| compound | symmetry | case | lab value | method | remark | surface energy [J/m2] |
|---|---|---|---|---|---|---|
| ordered Mg<sub>0.25</sub>Zn<sub>0.75</sub>O(010) | Cm | d<sub>slab</sub> = 8.1 Å | - | PBEsol | - | 1.1 |
| face-centered cubic actinium(110) | - | d<sub>slab</sub> = 7.8 Å | - | PBEsol | - | 0.8 |
| demicheleite-(I) (bismuth sulfoiodide) | Pnma | (010)-oriented surface, d<sub>slab</sub> = 8.3 Å | - | PW91 | doubtful: it includes the strain energy of another functional's geometry | 0.2 |
| PtNiGe2 | Pmn21 | (100) surface, 7.2 Å film | - | optB86b-vdW | doubtful: it includes the strain energy of another functional's geometry | 1.5 |
| Na3VO4 | I-42m | (100) surface, 12.5 Å film | - | r2SCAN | - | 0.9 |
| Ni | Fm-3m | (110) surface, 11.2 Å film | Ni (Fm-3m): mean surface energy = 1.82 J/m² | PET-OMat-S (machine-learned potential) | - | 2.5 |
| AlBN<sub>2</sub>(11-20) | P3m1 | d<sub>slab</sub> = 5.7 Å | - | PBE | - | 0.5 |
| delta′-dititanium nitride(110) | - | d<sub>slab</sub> = 4.4 Å | - | PBEsol | - | 3.0 |
| BiSbSTe<sub>2</sub>(010) | Pm | d<sub>slab</sub> = 14.7 Å | - | PBEsol | - | 0.4 |
| TiGaSb(100) | Fdd2 | d<sub>slab</sub> = 6.7 Å | - | LDA | doubtful: it includes the strain energy of another functional's geometry | 1.5 |
| HfSnO4 | Cmmm | (100) surface, 6.7 Å film | - | LDA | - | 1.1 |
| LiAuCuIn(110) | F-43m | d<sub>slab</sub> = 6.6 Å | - | PET-OMAD-S (machine-learned potential) | - | 0.9 |
| zirconium digermanide(001) | Cmcm | d<sub>slab</sub> = 3.8 Å | - | PBEsol | - | 1.5 |
| wurtzite zinc sulphide(11-20) | - | d<sub>slab</sub> = 3.8 Å | - | PBEsol | - | 0.4 |
| B20 cobalt monosilicide(001) | - | d<sub>slab</sub> = 8.8 Å | - | PBEsol | - | 2.3 |
| alpha-nickel(II) sulfide(11-20) | P6<sub>3</sub>/mmc | d<sub>slab</sub> = 5.1 Å | - | PET-OMAD-S (machine-learned potential) | - | 0.5 |